MoTa$_{4}$Si$_{3}$C$_{8}$ [#156], C-site Ge (site 4 of 8), substitution level 1/24 | GGA-PBEsol | energy of substitution 0.23 eV
Zr3MoRh2 [P-3m1], Au substituting for Rh (site 1 of 3), 1 in 12 | GGA-PBEsol | energy of substitution 0.76 eV
(1 1 0)-oriented ScRbO$_{2}$ surface [#122], thickness t = 10.5 Å | r2SCAN+D3(BJ) | theoretical smallest valence-to-conduction band gap at the same k-point 3.266 eV
(11$\bar{2}$0)-oriented ordered W$_{0.5}$Mo$_{0.5}$Ge surface [#187], thickness t = 9.5 Å | HSE06 hybrid DFT | N(E) within ~0.2 eV of E$_{F}$ 0.345 states/eV per atom
(0 1 0)-oriented LuSeO$_{3}$F surface [#11], thickness t = 3.4 Å | r2SCAN meta-GGA | surface energy per unit area 0.63 J/m^2
rhombohedral TiBaO$_{3}$, Ti-site Pb, substitution level 1/7 | HSE06 hybrid DFT | theoretical largest gap near E$_{F}$ 3.780 eV | theoretical energy gap between occupied and unoccupied states 3.780 eV; vs experiment: TiBaO3 (P4mm): band gap 3.2 eV (undoped)
(1 0 0)-oriented FeSb$_{2}$O$_{6}$ surface [#136], thickness t = 7.0 Å | GGA-PBEsol | N(E) within ~0.2 eV of E$_{F}$ 0.227 states/eV per atom
Hf2NbCN2 [I4mm], (110) surface, 11.2 Å film | vdW-DF3-opt1 (remark: doubtful: it includes the strain energy of another functional's geometry) | surface energy per unit area 1.83 J/m^2